First-principles data

r2SCAN meta-GGA gives Ge<sub>3</sub>Ir<sub>4</sub> (Pnma) an E<sub>f</sub> of -0.1 eV/atom.
r2SCAN+rVV10 predicts that Se<sub>5</sub>Ta<sub>2</sub> (P2<sub>1</sub>/m) has a theoretical density of 7.99 g/cm³, an energy relative to competing phases of 24 meV/atom, a cohesive energy E<sub>c</sub> of 5.13 eV/atom and a total density of states (TDOS) at E<sub>F</sub> of 0.17 per eV per atom.
r2SCAN+rVV10 gives Sc<sub>2</sub>Te<sub>5</sub>V (P-3m1) a theoretical density of 5.69 g/cm³, an energy relative to competing phases of 81 meV/atom, a cohesive energy E<sub>c</sub> of 4.26 eV/atom and a total density of states (TDOS) at E<sub>F</sub> of 0.31 per eV per atom.
r2SCAN+U+rVV10 predicts that FeO<sub>3</sub>Sb (R3m) has an E<sub>f</sub> of -1.5 eV/atom.